First-principles data

InAlAsSb in R3m
functional: PET-OMat-S (machine-learned potential)
volume: 29.9 Å³ per atom

SbS2 in C2/m, +1% biaxial strain parallel to (001)
functional: r2SCAN+D3(BJ)
volume: 23.6 Å³ per atom

Ti3TaIn2 in P4/mmm, at 10 GPa
functional: PET-OMat-S (machine-learned potential)
volume: 17.4 Å³ per atom

HfZr2N4 in Cm
functional: SevenNet-l3i5 (machine-learned potential)
volume: 13.7 Å³ per atom